First-principles data

Compound & System & Theory & Result \\
\hline
second transition state in the aqueous cleavage of the Si-O bond of SiF3-OPO(OH)2 (a cluster model of phosphosilicate glass) by HF & 3 further explicit waters, etchant at 1 mol/L, associative path; at this point: Si-O forms & ωB97M-V/SMD//B3LYP-D4 & Wiberg index of the scissile Si–O bond to the leaving group 0.59; IAO charge on the central Si atom 2.05 e; intrinsic atomic orbital (IAO) charge of the departing oxygen -0.97 e; Si-O WBO (bond being formed) 0.05 \\
the first intermediate in the aqueous cleavage of the Si-O bond of Si(OH)3-OSiH3 (a cluster model of SiO2) by HF & 4 further explicit waters, etchant at 1 mol/L, associative path; at this point: adduct & ωB97M-V/SMD//B3LYP-D4 & Wiberg index of the scissile Si–O bond to the leaving group 0.53; IAO charge on the central Si atom 1.91 e; intrinsic atomic orbital (IAO) charge of the departing oxygen -1.02 e; bond order (Wiberg) of the new Si–F linkage 0.48 \\
second transition state in the aqueous cleavage of the Si-O bond of Si(OH)2F-OSiH3 (a cluster model of SiO2) by NH2OH (by its O) & 3 further explicit waters, etchant at 1 mol/L, associative path; at this point: H transfer & ωB97M-V/SMD//B3LYP-D4 & Wiberg index of the scissile Si–O bond to the leaving group 0.44; IAO charge on the central Si atom 1.90 e; intrinsic atomic orbital (IAO) charge of the departing oxygen -0.91 e \\
the first intermediate in the aqueous cleavage of the Si-O bond of Si(OH)-O at a corner of the cage Si4O6, whose other corners bear H (a cluster model of SiO2) by water & 3 further explicit waters, in pure water, associative path; at this point: adduct & ωB97M-V/SMD//B3LYP-D4 & Wiberg index of the scissile Si–O bond to the leaving group 0.64; IAO charge on the central Si atom 1.87 e; intrinsic atomic orbital (IAO) charge of the departing oxygen -1.02 e \\